Simulation summary

We ran r2SCAN+rVV10//rev-vdW-DF2 on the reaction PtCl2(CO)2* + Si* → PtCl(CO)2* + SiCl* on Si-terminated PtSi(011) (axes b < a < c) (remark: this method puts whole depositions too far uphill; a pose with a barely broken bond is lower; a bond is so stretched that an adsorbate may be little more than its pieces) and found that its reaction energy at infinite separation of the adsorbed species is -1.00 eV.

When the reaction SiHSiH3(g) + H* → SiH2(SiH3)* (insertion in a surface bond) at a surface Si atom at a step's edge on H-covered Si(001)-2×1 with unrebonded SB steps (4.73 nm² cell) is calculated with ωB97M-V//r2SCAN+rVV10 with a CCSD(T) cluster correction (remark: not checked against measurements; a structure isn't fully relaxed), the overall reaction energy, from the separated reactants to the product is -2.42 eV.